(0001) face of α-quartz SiO2 with 9.7 geminal silanols per nm², after 9.7 OH per nm² were substituted by Cl, reaction OH(surface) + 1/2 Cl2(g) → Cl(surface) + 1/2 O2(g) + 1/2 H2(g), 1.44 nm² cell; RPBE//r2SCAN+rVV10 (remark: not checked against measurements; a rebuilt layer, which a real surface needn't reach); coverage-averaged reaction energy, 0 → this coverage: 2.00 eV
short-circuited SrRuO3/PbTiO3/SrRuO3 (001) capacitor with a tetragonal P4mm film and SrO-terminated electrodes, 17 cation planes thick, ending in TiO2, cubic perovskite SrRuO3 strained to fit the film, abrupt single-domain model, with Al in place of all the outermost cations at its top interface, polarized toward the top interface, reached by spontaneous reversal from the opposite polarity; PBEsol with a finer k-mesh on r2SCAN+rVV10 geometries (remark: the same calculation in HSE06 missed its lab check; sensitive to spin; carriers spilled into the film in r2SCAN+rVV10, so barriers and fields reflect a pinned band edge, not the interface); n-type Schottky barrier with polarisation pointing away from the interface: 1.63 eV; Schottky barrier for electrons ΦBn (P toward the contact): 0.76 eV; hole Schottky barrier height with polarization pointing away from the interface: 0.03 eV; EF − EV at the interface that the polarisation points towards: 0.90 eV